DFT results

1. bcc Mo(100)/cubic TaC(100) interface, lattice match 2: r²SCAN+rVV10 work of interfacial separation 3.60 J/m^2, closest atomic contact across the interface 2.22 Å, contact potential across the interface 0.302 eV
2. cubic GaSb(100)/rock-salt LiI(100) interface: r²SCAN+rVV10 work of interfacial separation 0.416 J/m^2, closest atomic contact across the interface 2.99 Å, interface dipole (ID) 0.392 eV
3. Pm-3m ScF3(110) on R-3 BaSnF6(01-12): r²SCAN+rVV10 work of interfacial separation 0.944 J/m^2, closest atomic contact across the interface 2.09 Å, interface dipole (ID) 1.64 eV
4. orthorhombic NiGe(001)/cubic ZrO2(110) interface: r²SCAN+rVV10 (remark: this method failed a lab check: work of separation) work of interfacial separation 1.55 J/m^2
5. orthorhombic SrRuO3(010)/fcc Pt(100) interface: r²SCAN+rVV10 work of interfacial separation 2.51 J/m^2, closest atomic contact across the interface 2.01 Å, contact potential across the interface -1.03 eV
6. orthorhombic FeAl3Si2(001)/cubic SrTiO3(100) interface: r²SCAN+rVV10 (remark: this method failed a lab check: work of separation) work of interfacial separation 1.95 J/m^2
7. hexagonal Tm(0001)/hexagonal GaN(10-10) interface: r²SCAN+rVV10 (remark: this method failed a lab check: work of separation) work of interfacial separation 3.33 J/m^2
8. Fe(110) on MoC(10−11) (tungsten carbide structure): r²SCAN+rVV10 work of separation (WoS) 4.33 J/m^2, work of adhesion W_ad (at most 2γ_metal) 4.33 J/m^2, equilibrium contact angle 58.3 degrees, equilibrium interfacial distance d_0 2.02 Å
9. cubic LiBr(100)/cubic CsPbCl3(100) interface, lattice match 3: r²SCAN+rVV10 work of interfacial separation 0.294 J/m^2, closest atomic contact across the interface 2.43 Å, interface dipole (ID) 0.939 eV
10. trigonal HfSe2(0001)/orthorhombic Bi2O2S(110) interface: r²SCAN+rVV10 work of interfacial separation 0.311 J/m^2, closest atomic contact across the interface 3.36 Å, interface dipole (ID) 0.438 eV
11. hexagonal TaS2(0001)/cubic ZrN(100) interface: r²SCAN+rVV10 work of interfacial separation 2.02 J/m^2, closest atomic contact across the interface 2.63 Å, contact potential across the interface 3.94 eV
12. cubic AlP(110)/cubic BeS(110) interface: r²SCAN+rVV10 work of interfacial separation 0.335 J/m^2, closest atomic contact across the interface 2.18 Å, interface dipole (ID) 0.355 eV